At the r²SCAN+rVV10 level, Sb$_{40}$Te$_{35}$P$_{15}$As$_{10}$ glass (remark: a learned potential made the glass) shows a mass density (ρ) of 5.538 g/cm³, an E-modulus of 25.5 GPa, an average CN of 2.81, an average bond length of 2.746 Å and a formation energy per atom (E$_{form}$) of 0.0713 eV per atom. According to r²SCAN+rVV10, SiO$_2$-Al$_2$O$_3$-MgO-B$_2$O$_3$ glass (molar ratio 67.4:11.6:16.3:4.7) (remark: a learned potential made the glass) has a mass density (ρ) of 2.534 g/cm³, an E-modulus of 77.9 GPa, an avg. CN of cations of 4.06, an average bond length of 1.707 Å and a formation energy per atom (E$_{form}$) of -2.98 eV per atom. According to r²SCAN+rVV10, S$_{38}$Ge$_{35}$Te$_{27}$ glass (remark: a learned potential made the glass) has a mass density (ρ) of 4.059 g/cm³, an E-modulus of 21.4 GPa, an average CN of 2.69, an average bond length of 2.410 Å and a formation energy per atom (E$_{form}$) of -0.139 eV per atom. At the r²SCAN level, Co$_{71}$P$_{17}$Nb$_{12}$ glass (remark: a learned potential made the glass) shows a mass density (ρ) of 8.288 g/cm³, an average CN of 12.1, an average bond length of 2.549 Å and a formation energy per atom (E$_{form}$) of -0.138 eV per atom. According to r²SCAN+rVV10, amorphous Si65Al35 oxynitride with 50% N (remark: a learned potential made the glass) has a mass density (ρ) of 2.967 g/cm³, an E-modulus of 180 GPa, an avg. CN of cations of 4.10, an average bond length of 1.750 Å and a formation energy per atom (E$_{form}$) of -2.02 eV per atom. At the r²SCAN+rVV10 level, amorphous Zn54Si26W20 oxide (remark: a learned potential made the glass) shows a mass density (ρ) of 5.023 g/cm³, an E-modulus of 65.1 GPa, an avg. CN of cations of 4.32, an average bond length of 1.862 Å and a formation energy per atom (E$_{form}$) of -2.18 eV per atom. According to r²SCAN+rVV10, ZnO-Ga$_2$O$_3$-SnO$_2$-SiO$_2$ glass (molar ratio 50.9:15.6:23.1:10.4) (remark: a learned potential made the glass) has a mass density (ρ) of 5.474 g/cm³, an E-modulus of 105 GPa, an avg. CN of cations of 4.67, an average bond length of 1.958 Å and a formation energy per atom (E$_{form}$) of -1.88 eV per atom. At the r²SCAN+rVV10 level, Te$_{69}$Ge$_{18}$Se$_{13}$ glass (remark: a learned potential made the glass) shows a mass density (ρ) of 5.290 g/cm³, an E-modulus of 17.9 GPa, an average CN of 2.48, an average bond length of 2.661 Å and a formation energy per atom (E$_{form}$) of 0.0373 eV per atom. According to r²SCAN+rVV10, ZnO-GeO$_2$-SnO$_2$ glass (molar ratio 61:30:9) (remark: a learned potential made the glass) has a mass density (ρ) of 5.279 g/cm³, an E-modulus of 85.7 GPa, an avg. CN of cations of 4.47, an average bond length of 1.940 Å and a formation energy per atom (E$_{form}$) of -1.66 eV per atom. According to r²SCAN+rVV10, SiO$_2$-B$_2$O$_3$-Al$_2$O$_3$ glass (molar ratio 73.4:13.9:12.7) (remark: a learned potential made the glass) has a mass density (ρ) of 2.170 g/cm³, an E-modulus of 56.9 GPa, an avg. CN of cations of 3.82, an average bond length of 1.603 Å and a formation energy per atom (E$_{form}$) of -2.89 eV per atom. According to r²SCAN+rVV10, ZrO$_2$-Bi$_2$O$_3$-Nb$_2$O$_5$ glass (molar ratio 66.7:26:7.3) (remark: a learned potential made the glass) has a mass density (ρ) of 6.735 g/cm³, an E-modulus of 87.1 GPa, an avg. CN of cations of 5.95, an average bond length of 2.172 Å and a formation energy per atom (E$_{form}$) of -2.75 eV per atom. At the r²SCAN level, Co$_{90}$Zr$_{10}$ glass (remark: a learned potential made the glass) shows a mass density (ρ) of 8.598 g/cm³, an average CN of 12.5, an average bond length of 2.578 Å and a formation energy per atom (E$_{form}$) of 0.0192 eV per atom. According to r²SCAN, Fe$_{80}$P$_{20}$ glass (remark: a learned potential made the glass) has a mass density (ρ) of 7.114 g/cm³, an average CN of 12.2, an average bond length of 2.570 Å and a formation energy per atom (E$_{form}$) of -0.102 eV per atom. According to r²SCAN+rVV10, Se$_{55}$Ge$_{25}$Te$_{20}$ glass (remark: a learned potential made the glass) has a mass density (ρ) of 4.431 g/cm³, an E-modulus of 15.2 GPa, an average CN of 2.52, an average bond length of 2.447 Å and a formation energy per atom (E$_{form}$) of -0.122 eV per atom. At the r²SCAN+rVV10 level, Se$_{54}$Sb$_{46}$ glass (remark: a learned potential made the glass) shows a mass density (ρ) of 5.335 g/cm³, an E-modulus of 19.2 GPa, an average CN of 2.58 and a formation energy per atom (E$_{form}$) of -0.153 eV per atom. According to r²SCAN+rVV10, SiO$_2$-Al$_2$O$_3$-Y$_2$O$_3$ glass (molar ratio 72.6:17.2:10.2) (remark: a learned potential made the glass) has a mass density (ρ) of 2.947 g/cm³, an E-modulus of 83.8 GPa, an avg. CN of cations of 4.44, an average bond length of 1.822 Å and a formation energy per atom (E$_{form}$) of -3.17 eV per atom. According to r²SCAN+rVV10, amorphous Si54Al24Y22 oxynitride with 18% N (remark: a learned potential made the glass) has a mass density (ρ) of 3.277 g/cm³, an E-modulus of 106 GPa, an avg. CN of cations of 4.52, an average bond length of 1.892 Å and a formation energy per atom (E$_{form}$) of -2.84 eV per atom. According to r²SCAN+rVV10, Te$_{50}$S$_{20}$P$_{15}$Si$_{15}$ glass (remark: a learned potential made the glass) has a mass density (ρ) of 4.120 g/cm³, an E-modulus of 17.5 GPa, an average CN of 2.48, an average bond length of 2.443 Å and a formation energy per atom (E$_{form}$) of -0.0995 eV per atom. According to r²SCAN+rVV10, TiO$_2$-Nb$_2$O$_5$-Bi$_2$O$_3$ glass (molar ratio 75:14.4:10.6) (remark: a learned potential made the glass) has a mass density (ρ) of 5.217 g/cm³, an E-modulus of 102 GPa, an avg. CN of cations of 5.84, an average bond length of 2.025 Å and a formation energy per atom (E$_{form}$) of -2.92 eV per atom. According to r²SCAN+rVV10, amorphous Ge45As6Se49 (remark: a learned potential made the glass) has a mass density (ρ) of 4.658 g/cm³, an E-modulus of 27.7 GPa, an average CN of 2.96, an average bond length of 2.456 Å and a formation energy per atom (E$_{form}$) of -0.118 eV per atom. At the r²SCAN+rVV10 level, Ge$_{38}$Sb$_{32}$Te$_{18}$Se$_{12}$ glass (remark: a learned potential made the glass) shows a mass density (ρ) of 5.591 g/cm³, an E-modulus of 36.1 GPa, an average CN of 3.18, an average bond length of 2.677 Å and a formation energy per atom (E$_{form}$) of 0.0573 eV per atom. According to r²SCAN+rVV10, SiO$_2$-B$_2$O$_3$ glass (molar ratio 76.5:23.5) (remark: a learned potential made the glass) has a mass density (ρ) of 2.091 g/cm³, an E-modulus of 46.2 GPa, an avg. CN of cations of 3.61, an average bond length of 1.539 Å and a formation energy per atom (E$_{form}$) of -2.82 eV per atom. At the r²SCAN+rVV10 level, SnO$_2$-Al$_2$O$_3$-SiO$_2$-In$_2$O$_3$ glass (molar ratio 55.7:19:17.7:7.6) (remark: a learned potential made the glass) shows a mass density (ρ) of 5.221 g/cm³, an E-modulus of 123 GPa, an avg. CN of cations of 5.20, an average bond length of 1.965 Å and a formation energy per atom (E$_{form}$) of -2.31 eV per atom. At the r²SCAN level, amorphous Fe64B17Ta10C9 (remark: a learned potential made the glass) shows a mass density (ρ) of 8.777 g/cm³, an average CN of 11.7, an average bond length of 2.482 Å and a formation energy per atom (E$_{form}$) of 0.0547 eV per atom.